Relaxed structures from a DFT study of the aqueous cleavage of the Si-O bond of Si(OSiH3)3-OSiH3 (a cluster model of SiO2) by HF with HCl; 3 further explicit waters, its parts already together

They can include metastable forms and fragments. Learned potentials proposed many of the starting structures.

The reactants' complex (1 Cl, 1 F, 20 H, 7 O and 5 Si atoms, singlet), relaxed in B3LYP-D4 in a continuum of water:
34
pbc="F F F"
Si 2.285 -0.526 -2.017
O 1.168 -0.284 -0.831
Si 0.665 -0.158 0.684
O 1.672 -0.861 1.729
Si 2.181 -2.183 2.577
O 0.548 1.421 1.091
Si 0.952 2.364 2.409
O -0.813 -0.841 0.758
Si -2.159 -0.832 1.743
F 0.122 1.681 -3.078
Cl -3.474 1.463 -1.056
O -0.659 2.739 -1.097
O -1.809 -0.05 -2.974
O -1.18 -2.165 -1.745
H 3.254 -1.549 -1.554
H 2.998 0.739 -2.297
H 1.59 -1.011 -3.227
H 2.806 -1.703 3.829
H 3.171 -2.928 1.765
H 1.02 -3.05 2.881
H 0.388 1.753 3.633
H 2.426 2.454 2.514
H 0.363 3.697 2.165
H -2.45 0.551 2.174
H -3.274 -1.414 0.97
H -1.868 -1.671 2.93
H -1.596 2.412 -1.01
H -1.53 -0.935 -2.496
H -0.19 2.372 -0.316
H -0.185 2.173 -2.183
H -2.428 0.452 -2.332
H -1.001 0.533 -3.091
H -1.066 -1.857 -0.823
H -1.928 -2.784 -1.724

The products' complex (1 Cl, 1 F, 20 H, 7 O and 5 Si atoms, singlet), relaxed in B3LYP-D4 in a continuum of water:
34
pbc="F F F"
Si 1.874 -2.549 1.484
O 0.486 -1.995 0.782
Si -1.06 -1.605 0.676
O -1.342 -0.151 1.344
Si -2.329 1.186 1.175
O -1.622 -1.693 -0.816
Si -2.291 -1.34 -2.28
O 0.962 0.364 -1.163
Si 1.684 -0.758 -2.15
F -1.883 -2.674 1.552
Cl 0.929 4.266 0.311
O -0.272 2.513 -1.99
O 1.948 1.547 0.879
O 0.91 0.523 2.98
H 2.882 -1.469 1.464
H 2.355 -3.707 0.698
H 1.588 -2.962 2.877
H -2.602 1.4 -0.264
H -1.603 2.331 1.756
H -3.594 0.941 1.903
H -3.732 -1.058 -2.087
H -1.62 -0.156 -2.861
H -2.113 -2.513 -3.163
H 2.778 -1.372 -1.368
H 2.228 -0.095 -3.361
H 0.724 -1.805 -2.569
H 1.607 2.499 0.74
H 1.582 1 0.092
H -1.237 2.464 -1.905
H 0.019 3.143 -1.285
H 1.542 1.173 1.748
H 0.433 1.131 -1.547
H 0.027 0.264 2.652
H 0.746 1.158 3.695

An intermediate (1 Cl, 1 F, 20 H, 7 O and 5 Si atoms, singlet), relaxed in B3LYP-D4 in a continuum of water:
34
pbc="F F F"
Si 0.418 -1.061 3.21
O -0.187 -0.278 1.894
Si 0.441 0.707 0.726
O 0.292 2.362 0.743
Si 1.172 3.632 1.313
O 1.3 -0.007 -0.551
Si 2.956 -0.031 -0.783
O -1.072 0.584 -0.193
Si -1.702 1.776 -1.159
F 1.947 0.838 1.61
Cl -0.319 -3.695 0.577
O 0.212 -1.995 -1.798
O -2.289 -1.811 -2.585
O -2.353 -1.541 0.063
H 1.622 -1.859 2.883
H 0.762 -0.088 4.278
H -0.647 -1.957 3.718
H 1.311 3.569 2.789
H 2.517 3.682 0.693
H 0.427 4.862 0.95
H 3.634 -0.923 0.184
H 3.516 1.335 -0.722
H 3.139 -0.578 -2.148
H -0.667 2.357 -2.045
H -2.357 2.85 -0.376
H -2.734 1.115 -1.998
H -2.607 -2.571 -3.1
H 0.088 -2.644 -1.018
H -1.803 -0.629 0.015
H -0.708 -1.849 -2.193
H -2.6 -1.018 -3.055
H 0.554 -1.127 -1.381
H -1.711 -2.267 0.354
H -2.553 -1.74 -0.896

An intermediate (1 Cl, 1 F, 20 H, 7 O and 5 Si atoms, singlet), relaxed in B3LYP-D4 in a continuum of water:
34
pbc="F F F"
Si 2.7 0.337 -0.918
O 1.062 0.326 -0.818
Si -0.324 0.685 -0.058
O -1.355 -0.581 0.227
Si -2.215 -1.067 1.573
O -0.553 2.104 0.723
Si -1.253 3.579 0.465
O 0.572 0.178 1.675
Si 0.971 1.247 2.922
F -1.125 1.164 -1.468
Cl 1.896 -2.429 1.578
O 1.155 -3.346 -1.273
O -0.844 -0.558 -3.635
O -1.082 -2.341 -1.818
H 3.311 0.57 0.41
H 3.15 -0.959 -1.473
H 3.105 1.43 -1.835
H -2.523 0.115 2.407
H -3.461 -1.684 1.068
H -1.441 -2.058 2.349
H -1.029 4.375 1.693
H -2.706 3.42 0.224
H -0.621 4.251 -0.694
H 1.773 0.442 3.871
H 1.777 2.368 2.4
H -0.263 1.726 3.574
H -0.974 0.217 -3.05
H 1.025 -0.737 1.669
H 1.845 -2.994 -1.86
H 1.413 -3.045 -0.362
H -0.138 -2.761 -1.617
H -1.569 -0.521 -4.28
H -0.995 -1.706 -2.625
H -1.288 -1.748 -1.045
